DFT results

- O-Al-O migration pathway of Ga at a roughened Si(001)–SiO$_2$ boundary with Al in place of Si⁴⁺ (system charge -1, 142° and 132° Si-O-Si angles around site 19): HSE06 ΔE$_f$ referenced to the atom in the Si crystal and the host at the same charge q 0.0379 eV, migration energy 0.391 eV
- O jump along Si(0)-Si(2+)-O in model B of the SiO$_2$/Si(001) interface (entry 35, Si-Si bond length 2.42 Å, Si-O-Si bond angle 145°) with a net charge of +1: r²SCAN (CP2K, relaxed) ΔE$_f$ referenced to the atom in the Si crystal and the host at the same charge q -1.54 eV, migration energy 6.23 eV